When the B(N) defect in hexagonal boron nitride (at the measured lattice, charge -1, spin 1/2, about C3v symmetry, nucleus: B with 3 N at 1.46 Å, 2.93 Å from the atom with the most spin, mean of 3 alike) is calculated with r2SCAN on HSE06 geometries (remark: in a test radical the isotropic part was over 25% off the all-electron value), the isotropic ¹¹B hyperfine coupling constant is 0.87 MHz and the ¹¹B anisotropic hyperfine constant b (A∥ = a + 2b) is 0.81 MHz.